Formula & Symmetry & Case & Theory & Remark & Result \\
\hline
MoC & P-6m2 & dissolved Zn, rich limits set by the pure elements or spontaneous vacancies, ignoring other compounds & PBEsol on r²SCAN geometries & the same calculation in r2SCAN missed its lab check & Mo-rich equilibrium activation enthalpy of diffusion via V_C, with its most stable site as the zero of energy 4.29 eV; Q (V_C mechanism, equilibrium, C-rich, from the most stable site) 5.64 eV \\
cubic ZrC & Fm$\bar{3}$m & dissolved Cd, chemical potentials bounded by the elemental phases or spontaneous vacancy formation, competing compounds not considered & optB86b-vdW on r²SCAN geometries & the same calculation in r2SCAN missed its lab check & Zr-rich equilibrium activation enthalpy of diffusion via V_C, with its most stable site as the zero of energy 3.24 eV; Q (V_C mechanism, equilibrium, C-rich, from the most stable site) 4.48 eV \\
WC & P-6m2 & dissolved Pt, rich limits set by the pure elements or spontaneous vacancies, ignoring other compounds & RPBE on r²SCAN geometries & the same calculation in r2SCAN missed its lab check; this route is in doubt & W-rich equilibrium activation enthalpy of diffusion via V_C, with its most stable site as the zero of energy 9.02 eV; Q (V_C mechanism, equilibrium, C-rich, from the most stable site) 10.24 eV \\
cubic HfC & Fm$\bar{3}$m & dissolved Os, chemical potentials bounded by the elemental phases or spontaneous vacancy formation, competing compounds not considered & RPBE on r²SCAN geometries & the same calculation in r2SCAN missed its lab check & Hf-rich equilibrium activation enthalpy of diffusion via V_C, with its most stable site as the zero of energy 4.96 eV; Q (V_C mechanism, equilibrium, C-rich, from the most stable site) 8.32 eV \\